First-principles data

At the r2SCAN+U shifted to the HSE06 gap level, gadolinium vanadium oxide (GdVO3) in No. 7 shows a refractive index at 589 nm for light polarized at 25° to a of 2.35, a b-axis refractive index at 589 nm of 2.38 and a RI at 589 nm (26° from the c axis) of 2.41.

According to r2SCAN+U, copper cadmium fluoride (CuCdF4) in No. 140 has a ΔE_f of -2.2 eV per atom.